In4 La4 O11 (P1) (temperature: 900, bands: hse06, doping: 19) was studied in Boltzmann transport at a constant relaxation time (r²SCAN's bands fitted to HSE06's, with spin-orbit coupling), where its CRTA Seebeck coefficient α at 900 K for 10¹⁹ cm⁻³ electron doping equals -477 uV/K, its conductivity mass of electrons (n = 10¹⁹ cm⁻³, T = 900 K) equals 1.04 m_0, its complexity factor at 900 K under 10¹⁹ cm⁻³ electron doping equals 1.5, its (S²σ)_max for electron doping (CRTA, τ = 10 fs, T = 900 K) equals 28.2 μW/(cm K²), its n-type PF_max (best axis, 900 K, τ = 10 fs) equals 72.8 μW/(cm K²) and its best-to-worst-axis S²σ ratio at 900 K, at the electron concentration that maximises the best-axis S²σ equals 82.6.
ordered Mg₀.₂₅Zn₀.₇₅Te (I4̄2m) (temperature: 900, bands: hse06, doping: 19) was studied in Boltzmann transport at a constant relaxation time (r²SCAN's bands fitted to HSE06's, with spin-orbit coupling), where its CRTA Seebeck coefficient α at 900 K for 10¹⁹ cm⁻³ electron doping equals -234 uV/K, its conductivity mass of electrons (n = 10¹⁹ cm⁻³, T = 900 K) equals 0.19 m_0, its complexity factor at 900 K under 10¹⁹ cm⁻³ electron doping equals 1.1, its (S²σ)_max for electron doping (CRTA, τ = 10 fs, T = 900 K) equals 29.9 μW/(cm K²), its n-type PF_max (best axis, 900 K, τ = 10 fs) equals 34.9 μW/(cm K²) and its best-to-worst-axis S²σ ratio at 900 K, at the electron concentration that maximises the best-axis S²σ equals 1.7.
Cd2 Te3 Zn1 (Cc) (temperature: 900, bands: hse06, doping: 19) was studied in Boltzmann transport at a constant relaxation time (r²SCAN's bands fitted to HSE06's, with spin-orbit coupling), where its CRTA Seebeck coefficient α at 900 K for 10¹⁹ cm⁻³ electron doping equals -174 uV/K, its conductivity mass of electrons (n = 10¹⁹ cm⁻³, T = 900 K) equals 0.14 m_0, its complexity factor at 900 K under 10¹⁹ cm⁻³ electron doping equals 0.8, its (S²σ)_max for electron doping (CRTA, τ = 10 fs, T = 900 K) equals 6.2 μW/(cm K²), its n-type PF_max (best axis, 900 K, τ = 10 fs) equals 6.3 μW/(cm K²) and its best-to-worst-axis S²σ ratio at 900 K, at the electron concentration that maximises the best-axis S²σ equals 1.0.
Within a constant relaxation time in r²SCAN with spin-orbit coupling, Cd1 Ga4 S1 Sb4 (R3m) (temperature: 900, doping: 19) is found to have a CRTA Seebeck coefficient α at 900 K for 10¹⁹ cm⁻³ electron doping of -182 uV/K and a CRTA Seebeck coefficient α at n_h = 10¹⁹ cm⁻³ and T = 900 K of 176 uV/K.
Within a constant relaxation time in r²SCAN with spin-orbit coupling, SrBiO3 (R3) (temperature: 900, doping: 19) is found to have a CRTA Seebeck coefficient α at 900 K for 10¹⁹ cm⁻³ electron doping of -598 uV/K and a CRTA Seebeck coefficient α at n_h = 10¹⁹ cm⁻³ and T = 900 K of 658 uV/K.
Within Boltzmann transport at a constant relaxation time (r²SCAN's bands fitted to HSE06's, with spin-orbit coupling), ordered In₀.₈₇₅Al₀.₁₂₅As (F4̄3m) (temperature: 900, bands: hse06, doping: 19) is found to have a CRTA Seebeck coefficient α at 900 K for 10¹⁹ cm⁻³ electron doping of -113 uV/K, a conductivity mass of electrons (n = 10¹⁹ cm⁻³, T = 900 K) of 0.09 m_0, a complexity factor at 900 K under 10¹⁹ cm⁻³ electron doping of 0.6, a (S²σ)_max for electron doping (CRTA, τ = 10 fs, T = 900 K) of 4.0 μW/(cm K²), an n-type PF_max (best axis, 900 K, τ = 10 fs) of 4.0 μW/(cm K²) and a best-to-worst-axis S²σ ratio at 900 K, at the electron concentration that maximises the best-axis S²σ of 1.0.
Within Boltzmann transport at a constant relaxation time (r²SCAN's bands fitted to HSE06's, with spin-orbit coupling), Al2 Si1 Te1 (I4̄2d) (temperature: 900, bands: hse06, doping: 19) is found to have a CRTA Seebeck coefficient α at 900 K for 10¹⁹ cm⁻³ electron doping of -434 uV/K, a conductivity mass of electrons (n = 10¹⁹ cm⁻³, T = 900 K) of 0.45 m_0, a complexity factor at 900 K under 10¹⁹ cm⁻³ electron doping of 3.2, a (S²σ)_max for electron doping (CRTA, τ = 10 fs, T = 900 K) of 47.2 μW/(cm K²), an n-type PF_max (best axis, 900 K, τ = 10 fs) of 58.4 μW/(cm K²) and a best-to-worst-axis S²σ ratio at 900 K, at the electron concentration that maximises the best-axis S²σ of 2.3.
Within Boltzmann transport at a constant relaxation time (r²SCAN's bands fitted to HSE06's, with spin-orbit coupling), Bi1 O6 V1 Zn2 (P1̄) (temperature: 900, bands: hse06, doping: 19) is found to have a CRTA Seebeck coefficient α at 900 K for 10¹⁹ cm⁻³ electron doping of -612 uV/K, a conductivity mass of electrons (n = 10¹⁹ cm⁻³, T = 900 K) of 6.33 m_0, a complexity factor at 900 K under 10¹⁹ cm⁻³ electron doping of 0.5, a (S²σ)_max for electron doping (CRTA, τ = 10 fs, T = 900 K) of 19.3 μW/(cm K²), an n-type PF_max (best axis, 900 K, τ = 10 fs) of 38.1 μW/(cm K²) and a best-to-worst-axis S²σ ratio at 900 K, at the electron concentration that maximises the best-axis S²σ of 4.5.
Within Boltzmann transport at a constant relaxation time (r²SCAN's bands fitted to HSE06's, with spin-orbit coupling), Ga2 Ge1 Te1 (I4̄2d) (temperature: 900, bands: hse06, doping: 19) is found to have a CRTA Seebeck coefficient α at 900 K for 10¹⁹ cm⁻³ electron doping of -346 uV/K, a conductivity mass of electrons (n = 10¹⁹ cm⁻³, T = 900 K) of 0.15 m_0, a complexity factor at 900 K under 10¹⁹ cm⁻³ electron doping of 5.9, a (S²σ)_max for electron doping (CRTA, τ = 10 fs, T = 900 K) of 96.9 μW/(cm K²), an n-type PF_max (best axis, 900 K, τ = 10 fs) of 105.4 μW/(cm K²) and a best-to-worst-axis S²σ ratio at 900 K, at the electron concentration that maximises the best-axis S²σ of 1.3.
Au1 S2 Sc1 (R3̄m) (temperature: 900, bands: hse06, doping: 19) was studied in Boltzmann transport at a constant relaxation time (r²SCAN's bands fitted to HSE06's, with spin-orbit coupling), where its CRTA Seebeck coefficient α at 900 K for 10¹⁹ cm⁻³ electron doping equals -547 uV/K, its conductivity mass of electrons (n = 10¹⁹ cm⁻³, T = 900 K) equals 0.76 m_0, its complexity factor at 900 K under 10¹⁹ cm⁻³ electron doping equals 5.3, its (S²σ)_max for electron doping (CRTA, τ = 10 fs, T = 900 K) equals 94.6 μW/(cm K²), its n-type PF_max (best axis, 900 K, τ = 10 fs) equals 106.7 μW/(cm K²) and its best-to-worst-axis S²σ ratio at 900 K, at the electron concentration that maximises the best-axis S²σ equals 1.5.